r²SCAN+rVV10 predicts that Al2O3–B2O3 glass (70 mol% Al2O3, 30 mol% B2O3) (remark: a learned potential made the glass) has a gravimetric density of 2.845 g/cm³, an elastic modulus (E) of 125 GPa, an avg. CN of cations of 4.22, an average bond length d_avg of 1.723 Å and an E_form of -3.01 eV per atom.
r²SCAN+rVV10 predicts that C35Si31H18N16 glass (2.638 g/cc) (remark: a learned potential made the glass) has an elastic modulus (E) of 219 GPa, an average coordination number of 3.70, an average bond length d_avg of 1.790 Å, an E_form of -0.137 eV per atom and a hydrostatic pressure of 2.4 GPa.
r²SCAN with HSE06's shift gives (In2O3)0.333(ZrO2)0.347(SnO2)0.32 glass (remark: a learned potential made the glass) a theoretical Eg (Tauc) of 3.08 eV and a RI at 633 nm of 2.083.
r²SCAN with HSE06's shift gives Se50Ag25Ga25 glass (remark: a learned potential made the glass; this method failed a lab check: Tauc gap, between like materials) a theoretical Eg (Tauc) of 1.69 eV.
r²SCAN+rVV10 predicts that Ge17Si18Te65 glass (at.%) (remark: a learned potential made the glass) has a gravimetric density of 4.814 g/cm³, an elastic modulus (E) of 19.4 GPa, an average coordination number of 2.72, an average bond length d_avg of 2.588 Å and an E_form of 0.0328 eV per atom.
r²SCAN+rVV10 gives Sb39Se17S44 glass (at.%) (remark: a learned potential made the glass) a gravimetric density of 4.429 g/cm³, an elastic modulus (E) of 22.0 GPa, an average bond length d_avg of 2.538 Å and an E_form of -0.198 eV per atom.
r²SCAN with HSE06's shift predicts that (Ta2O5)0.418(ZrO2)0.397(HfO2)0.184 glass (remark: a learned potential made the glass) has a theoretical Eg (Tauc) of 4.77 eV and a RI at 633 nm of 2.144.
r2SCAN gives Sn15Ge21Se64 glass (at.%) (remark: a learned potential made the glass) an ε(0) of 13.4.
r²SCAN with HSE06's shift predicts that (SiO2)0.53(MgO)0.47 glass (remark: a learned potential made the glass) has a theoretical Eg (Tauc) of 5.80 eV and a RI at 633 nm of 1.569.
r²SCAN+rVV10 predicts that amorphous As23Si19Ge18Se40 (remark: a learned potential made the glass) has a gravimetric density of 4.084 g/cm³, an elastic modulus (E) of 26.8 GPa, an average coordination number of 2.96, an average bond length d_avg of 2.398 Å and an E_form of -0.147 eV per atom.
r²SCAN+rVV10 gives (ZnO)0.822(Ga2O3)0.111(WO3)0.067 glass (remark: a learned potential made the glass) a gravimetric density of 5.614 g/cm³, an elastic modulus (E) of 83.9 GPa, an avg. CN of cations of 4.30, an average bond length d_avg of 1.954 Å and an E_form of -1.72 eV per atom.
r²SCAN+rVV10 predicts that amorphous Zn58Sn24Mg18 oxide (remark: a learned potential made the glass) has a gravimetric density of 5.537 g/cm³, an elastic modulus (E) of 106 GPa, an avg. CN of cations of 4.73, an average bond length d_avg of 2.021 Å and an E_form of -1.82 eV per atom.
r²SCAN with HSE06's shift gives Ge23Se38S39 glass (at.%) (remark: a learned potential made the glass; this method failed a lab check: Tauc gap, between like materials) a theoretical Eg (Tauc) of 2.09 eV.
r²SCAN+rVV10 gives Ta2O5–TiO2 glass (78.6 mol% Ta2O5, 21.4 mol% TiO2) (remark: a learned potential made the glass) a gravimetric density of 7.326 g/cm³, an elastic modulus (E) of 101 GPa, an avg. CN of cations of 5.68, an average bond length d_avg of 1.959 Å and an E_form of -3.05 eV per atom.
HSE06 gives Si0.9Mg0.1O1.73N0.11 glass (remark: a learned potential made the glass) a theoretical band gap including tail states of 5.25 eV.
r²SCAN+D3 gives Ge11.5As24Sb15Te37.1Se12.4 glass (at.%) (remark: a learned potential made the glass) a theoretical electronic gap not counting tail states of 1.11 eV.
r²SCAN+rVV10 predicts that amorphous Hf51Si29Ta20 oxide (remark: a learned potential made the glass) has a gravimetric density of 6.869 g/cm³, an elastic modulus (E) of 105 GPa, an avg. CN of cations of 5.44, an average bond length d_avg of 1.970 Å and an E_form of -3.32 eV per atom.
r²SCAN with HSE06's shift predicts that Ge35Te49Se16 glass (at.%) (remark: a learned potential made the glass) has a RI at 1550 nm of 3.856.
r²SCAN with HSE06's shift predicts that Ge27Te34Se39 glass (at.%) (remark: a learned potential made the glass) has a RI at 1550 nm of 3.218.
r2SCAN predicts that Ge25As24Te51 glass (at.%) (remark: a learned potential made the glass) has an ε(0) of 23.4.
r²SCAN+rVV10 gives amorphous Si63Y37 oxide (remark: a learned potential made the glass) a gravimetric density of 3.448 g/cm³, an elastic modulus (E) of 77.9 GPa, an avg. CN of cations of 4.91, an average bond length d_avg of 1.962 Å and an E_form of -3.29 eV per atom.
r²SCAN+rVV10 predicts that (SiO2)0.551(Y2O3)0.246(Al2O3)0.203 glass (remark: a learned potential made the glass) has a gravimetric density of 3.620 g/cm³, an elastic modulus (E) of 104 GPa, an avg. CN of cations of 4.99, an average bond length d_avg of 1.983 Å and an E_form of -3.36 eV per atom.
r²SCAN+rVV10 predicts that (Ta2O5)0.418(HfO2)0.255(ZrO2)0.255(SiO2)0.071 glass (remark: a learned potential made the glass) has a gravimetric density of 7.267 g/cm³, an elastic modulus (E) of 107 GPa, an avg. CN of cations of 5.87, an average bond length d_avg of 2.015 Å and an E_form of -3.24 eV per atom.
r²SCAN with HSE06's shift gives amorphous Bi53Zr38Nb9 oxide (remark: a learned potential made the glass) a theoretical Eg (Tauc) of 3.59 eV and a RI at 633 nm of 2.303.